1. gas-phase dissociative electron attachment e⁻ + Me2SO2 → CH3SO2CH2⁻ + H, parent molecule: dimethyl sulfone: PBE0-D3(BJ)//ωB97X-D3(BJ) (remark: not checked against measurements) minimum energy thermochemically required for the reaction at 0 K 2.31 eV
2. the gas-phase dissociative electron attachment e⁻ + VCl2 → VCl + Cl⁻: r²SCAN-D4//ωB97X-D3(BJ) (remark: not checked against measurements) minimum energy thermochemically required for the reaction at 0 K 1.18 eV
3. gas-phase ion-pair formation e⁻ + Hf(NH2)(NMe2) → Hf(NH2)⁺ + NMe2⁻ + e⁻: CCSD(T)//ωB97X-D3(BJ) (remark: not checked against measurements) minimum energy thermochemically required for the reaction at 0 K 9.85 eV
4. dissociation of an isolated SiHClI<sub>2</sub> molecule into SiClI<sub>2</sub> and H⁻ upon capture of a free electron: ωB97M-V//ωB97X-D3(BJ) (remark: not checked against measurements) minimum energy thermochemically required for the reaction at 0 K 2.90 eV